At the DFT-PBEsol level, K2S3 (Cmc2_1) shows a computed E_g of 1.20 eV.
At the DFT-PBEsol level, Ga substituting for Al in YRu3AlSn (P-6m2) (1 in 6) shows a ΔE_sub of 0.15 eV.
At the DFT (r2SCAN) level, a neutral Li vacancy in high-pressure Ama2 LiBH4 (48 atoms/cell) shows a computed occupied-unoccupied gap of 0.000 eV.
According to r2SCAN+SOC, a neutral Cs vacancy in CsSnSb (C2/m) (36 atoms/cell) has a DOS within ~0.4 eV of E_F of 0.202 states/eV per atom.
According to hybrid DFT (HSE06), the (11-20) surface plane of SrCu3 (R-3m) (d_slab = 6.2 Å) has a DOS within ~0.2 eV of E_F of 0.290 states/eV per atom.
At the BLYP level, a (101)-oriented film of Ca3La4 (approximately 11 Å thick, {771} in cubic notation) shows a DOS within ~0.2 eV of E_F of 1.406 states/eV per atom.
According to PET-OMat-S (machine-learned potential), Pt2Ni3GeSi3 (Amm2) has a formation energy per atom of -0.40 eV/atom.
According to hybrid DFT (HSE06), a substitutional Cl impurity at the O site (4-fold site) in ZnVO3 (Cmcm) (1 of 18 replaced) has a computed occupied-unoccupied gap of 0.842 eV, a total spin magnetic moment of the cell of 7 μB and a maximum site-projected spin moment of 1.355 μB.
At the MN12-SX level, a substitutional Ru impurity at the Ge site in Sr2GeO4 (P2_1/c) (1 of 4 replaced) (remark: doubtful) shows a computed widest gap in the density of states around E_F of 3.002 eV.
According to hybrid DFT (HSE06), S substituting for As in In3AlN3As (P3m1) (1 in 4) has a DOS within ~0.4 eV of E_F of 0.043 states/eV per atom.
According to EAM (force field), the (100) surface plane of WPt2Ni (I4/mmm) (d_slab = 5.7 Å) has a specific surface energy of 2.26 J/m².
At the MVS level, LiSrBi (Pnma) shows a computed E_g of 1.34 eV.